Formula; Symmetry; Case; Method; Remark; Result
Pca2₁ Hf0.5Zr0.5O2 with 3.12% Y on cation sites and 1.56% H on anion sites; -; stress-free, Zr16Hf15YO63H SQS supercell, one configuration; r2SCAN+rVV10; -; "mean BEC of Y 3.90 e; mean BEC of Hf 5.24 e; mean BEC of Zr 5.31 e; mean BEC of O -2.64 e; mean BEC of H -0.95 e"
Cu monomer on W(110) with a quarter of the first-layer atoms replaced by Bi; -; -; RPBE; "the same calculation in r2SCAN+rVV10 missed its lab check on metal adatoms; the adatom is metastable, as it's lower once it enters or rearranges the surface; the added element's arrangement is assumed"; ΔE_ads from the free atom (negative = exothermic) -2.637 eV
the reaction SiClF2* → SiClF* + F* on Ni/Si-terminated NiSi(010) (axes b < a < c); -; -; harmonic transition-state theory on r2SCAN+rVV10//rev-vdW-DF2; the same calculation in rev-vdW-DF2 missed its lab check on barriers; "log10(kf/s⁻¹) at 200 °C 7.9; log10(kf/s⁻¹) at 300 °C 8.8; log10(kf/s⁻¹) at 400 °C 9.4; log10 of the reverse rate constant in s⁻¹ at 300 °C, per site at unit coverages 3.2"
monoclinic HfO2; P21/c; Zr on Hf's site next to interstitial H, charge +1, atom: O with 1 H at 0.98 Å, 2 Hf at 2.18 to 2.19 Å and 1 Zr at 2.30 Å, 1.0 Å from the defect; PBEsol ΔSCF on r2SCAN geometries; such values missed their lab check; "O 1s BE shift referenced to the same crystallographic site in the pristine host 2.31 eV; O 1s XPS chemical shift vs. the mean of all oxygen sites in the defect-free crystal 2.07 eV"